Simulation summary

| Compound | Case | Method | Remark | Apparent activation barrier, referenced to the gas-phase reactant [eV] |
|---|---|---|---|---|
| MoO2Br2* → MoO2Br* + Br* on Mo(321) already carrying 7.2 × 10¹⁴ CO/cm² | 1.11 nm² cell | optB88-vdW//rev-vdW-DF2 | the same calculation in rev-vdW-DF2 missed its lab check on clean surfaces' barriers; the saddle has no imaginary mode on a rigid slab; the layer rearranges into a higher form than its reference, and a lower one may exist | -4.09 |
| hydrogen loss from adsorbed HCHO (HCHO* → HCO* + H*) on the Ru(0001) slab carrying 1.9 preadsorbed C5H4Me groups per nm² | 1.59 nm² cell | optB88-vdW//rev-vdW-DF2 | the same calculation in rev-vdW-DF2 missed its lab check on clean surfaces' barriers; any barrier to entering the layer is left out | -1.22 |
| reaction Ti(C6H6)2* → Ti(cyclo[CCHCHCHCHCH])(C6H6)* + H* on Si-terminated C54-TiSi2(111) precovered with 8.8 Cl per nm² | 1.82 nm² cell | optB88-vdW//rev-vdW-DF2 | the same calculation in rev-vdW-DF2 missed its lab check on clean surfaces' barriers; the layer has a lower arrangement that the search missed; the barrier may be far too high, as the path may not begin at the reactant's lowest pose; the surface itself rearranges; the layer rearranges into a higher form than its reference, and a lower one may exist; may include a further rebuilding of the surface; any barrier to entering the layer is left out; only an estimate, as no saddle converged | -0.58 |
| CO loss from RhCl(CO)2* to give RhCl(CO)* and CO* on Rh(211) with a pre-existing adlayer of 7.5 CO per nm² | 1.07 nm² cell | optB88-vdW//rev-vdW-DF2 | the same calculation in rev-vdW-DF2 missed its lab check on clean surfaces' barriers; the saddle has no imaginary mode on a rigid slab; any barrier to entering the layer is left out; the saddle is mainly another motion than the bond's breaking | -3.22 |